Within HSE, a neutral Te vacancy in Sc2BiTe [R3m] (28-atom cell, from the pure elements) (remark: doubtful: it includes the strain energy of another functional's geometry) is found to have a formation enthalpy of 4.04 eV.
Arsenic substituting for oxygen in Fe3 O4 [I4₁/amd] (1/16 substitution) was studied in HSE (remark: doubtful: the run may have ended in a false, metastable or unconverged electronic or spin state), where its N(E) within ~0.4 eV of EF equals 0.120 states/eV per atom, its spin polarization near the Fermi level equals -35.41 % and its total spin moment per cell equals 51.99 μB.
O8 Si3 Sn1 [P3] was studied in r2SCAN-L, where its average electron effective mass equals 0.78 m_0.
A (11-20) film of NiF3 (about 10 Å thick, with Cl for the outermost F) was studied in HSE, where its maximum site-projected spin moment equals 1.726 μB.